Formula	Symmetry	Theory	Result
monoclinic BiInSeS2	P2_1/m	HSE06 + spin-orbit coupling	undoped Seebeck coefficient (second, 900 K) 27 μV/K; undoped Seebeck coefficient (third, 900 K) 48 μV/K
triclinic BaN	P-1	r2SCAN+rVV10	volume 29.3 Å³ per atom
V2CrFe	P4/mmm	r2SCAN + spin-orbit coupling	orbital moments (spins along c, Cr) -0.005 μB; orbital moments (spins along c, Fe) 0.041 μB; orbital moments (spins along a, Cr) -0.004 μB; orbital moments (spins along a, Fe) 0.040 μB
Yb3Ge5/Ge (110)	-	DFT-r2SCAN	interface energy 0.67 J/m²